Simulation summary

* Ba2IrO4 in I4/mmm, +2% biaxial strain in the (001) plane, other dimensions held: LDA mean density of states in a window of roughly ±0.2 eV centred on EF 0.551 states/eV per atom, strain energy 12.32 meV per atom, half-trace of the in-plane stress tensor (compression negative) 6.646 GPa
* Ba3O in Cmme: r²SCAN+D3(BJ) mean density of states in a window of roughly ±0.2 eV centred on EF 1.067 states/eV per atom
* ordered LaPd2Ga0.5Al1.5 in P-4m2, -3.6% strain applied along the [001] axis: LDA+SOC (remark: doubtful) mean density of states in a window of roughly ±0.2 eV centred on EF 0.587 states/eV per atom, strain energy 3.864 meV per atom
* V4W in R-3m: EV93 mean density of states in a window of roughly ±0.2 eV centred on EF 1.426 states/eV per atom
* MoPtPdSi3 in P4mm, at 20 GPa: PBEsol mean density of states in a window of roughly ±0.2 eV centred on EF 0.620 states/eV per atom
* Co5Al3 in P3m1, on the lattice of Cu5Al3: HSE06 mean density of states in a window of roughly ±0.2 eV centred on EF 0.257 states/eV per atom, spin polarization near the Fermi level 2.03 %, maximum local spin moment 2.337 Bohr magnetons
* CrMg2AuN in P4/mmm: HSE06 (remark: not the ground state) mean density of states in a window of roughly ±0.2 eV centred on EF 0.231 states/eV per atom, spin polarization near the Fermi level 2.40 %, maximum local spin moment 3.221 Bohr magnetons
* In4BaAs2 in R-3m: r2SCAN mean density of states in a window of roughly ±0.2 eV centred on EF 0.445 states/eV per atom
* Au4Sn2BiSb in I-4m2: PBEsol mean density of states in a window of roughly ±0.2 eV centred on EF 0.409 states/eV per atom
* CoAl6Ge2 in P-6, -4.5% strain applied along the [11-20] axis: LDA mean density of states in a window of roughly ±0.2 eV centred on EF 0.377 states/eV per atom
* In4BiTe3 in I4/mmm: HISS mean density of states in a window of roughly ±0.2 eV centred on EF 0.320 states/eV per atom
* Mo2Co5Ru in Amm2: PBEsol mean density of states in a window of roughly ±0.2 eV centred on EF 0.916 states/eV per atom
* MnFe2In in P4/mmm: HSE06 mean density of states in a window of roughly ±0.2 eV centred on EF 0.409 states/eV per atom, spin polarization near the Fermi level -43.46 %, maximum local spin moment 4.114 Bohr magnetons
* ScSbS in P4/nmm, +1.5% uniaxial strain along [001]: PBEsol mean density of states in a window of roughly ±0.2 eV centred on EF 0.117 states/eV per atom, strain energy 1.948 meV per atom, σ (uniaxial, tension positive) 1.989 GPa
* Sr2RuAlO6 in Fm-3m, (001) plane strained biaxially by -1%: PBEsol (remark: not the ground state) mean density of states in a window of roughly ±0.2 eV centred on EF 0.325 states/eV per atom, spin polarization near the Fermi level 9.66 %, maximum local spin moment 1.155 Bohr magnetons, strain energy 2.628 meV per atom, half-trace of the in-plane stress tensor (compression negative) -3.538 GPa
* MnPtGa2 in P4/mmm: MS2 (remark: not the ground state) mean density of states in a window of roughly ±0.2 eV centred on EF 0.408 states/eV per atom, average vF 4.454 10⁵ m/s, spin polarization near the Fermi level -35.02 %, maximum local spin moment 2.454 Bohr magnetons
* ScInTe2 in P-3m1: LDA mean density of states in a window of roughly ±0.2 eV centred on EF 0.183 states/eV per atom, average vF 5.832 10⁵ m/s
* Hf5TaAg2 in P-4m2, -2.4% strain applied along the [001] axis: r²SCAN+SOC mean density of states in a window of roughly ±0.2 eV centred on EF 0.900 states/eV per atom
* MgTiCdGa in Pmmm, -1.5% biaxial strain in the (010) plane: LDA mean density of states in a window of roughly ±0.2 eV centred on EF 0.465 states/eV per atom, average vF 4.288 10⁵ m/s, strain energy 4.414 meV per atom, half-trace of the in-plane stress tensor (compression negative) -2.903 GPa
* rutile-type TaO2, (110) plane strained biaxially by -3.6%: r²SCAN-L mean density of states in a window of roughly ±0.2 eV centred on EF 0.326 states/eV per atom, strain energy 72.70 meV per atom, half-trace of the in-plane stress tensor (compression negative) -29.15 GPa
* HfFe4Pd in F-43m: PBEsol+SOC mean density of states in a window of roughly ±0.2 eV centred on EF 0.976 states/eV per atom, maximum local spin moment 2.139 Bohr magnetons, maximum magnitude of the site-projected orbital moment 0.057 Bohr magnetons
* Mg2Ge3 in C2/m: optB86b-vdW mean density of states in a window of roughly ±0.2 eV centred on EF 0.458 states/eV per atom
* TiW2Al5 in P4/mmm, +1% strain applied along the [110] axis: LAK mean density of states in a window of roughly ±0.2 eV centred on EF 0.514 states/eV per atom
* WCo2 in C2/m, at 6 GPa: r²SCAN+SOC mean density of states in a window of roughly ±0.2 eV centred on EF 0.989 states/eV per atom